AlPt3 (P4/mbm, No. 127), palladium at the platinum position (Pd_Pt) (site 1 of 3), 1 in 24 by DFT-PBEsol → density of states within about 0.4 eV of the Fermi energy 0.534 states/eV per atom
Sn2Ni3Ag2 (C2/m, No. 12) by DFT-PBE (remark: doubtful: it includes the strain energy of another functional's geometry) → formation energy from the elements 0.15 eV per atom
FeOF (Pmn21, No. 31) by revPBE → computed maximum gap around the Fermi energy 0.886 eV, computed occupied-unoccupied gap 0.886 eV
Mo3WSe6Te2 (P3m1, No. 156), bromine at the tellurium position (Br_Te) (site 1 of 2), 1 in 6 by DFT-PBEsol → computed occupied-unoccupied gap 0.000 eV